Computed values

crystal, case, method, remark, result
Ir(100) surface reaction *Ir(acac)3 → *Ir(acac)2 + *acac, acac: acetylacetonate, RPBE//rev-vdW-DF2, "DFT didn't follow the whole path; the reactant is unbound in this method, so this means little", barrier height from the adsorbed reactant to the transition state 1.84 eV
CH3CH2I* dissociation to CH3CHI* + H* on C2H5/Ru(0001) with 4.9 C2H5 species/nm², lateral cell area: 1.02 nm², r2SCAN+rVV10//rev-vdW-DF2, "the same calculation in rev-vdW-DF2 missed its lab check on clean surfaces' barriers; the layer has a lower arrangement that the search missed; the barrier may be too high, as the path starts above the reactants' lowest state; the layer rearranges into a higher form than its reference, and a lower one may exist; the search may have missed a lower arrangement of the layer; a reactant or product has no intact minimum", barrier height from the adsorbed reactant to the transition state 1.47 eV; ETS − E(gas-phase reactant) 0.44 eV